Crystal	Case	Functional	Remark	Infrared band strength per cell for out-of-plane polarisation [km/mol]
amorphous HfO2 with 6.7 OH/nm²	band of the torsion of OH bonded to Hf (mixed with the antisymmetric Hf-O stretch of OH bonded to two Hf; the lower in wavenumber of 2 such; one mode per cell), cell area 1.2 nm²	r2SCAN+rVV10	not checked against measurements; one small patch, and a learned potential made the glass; less sure, as it couples to atoms that were held	35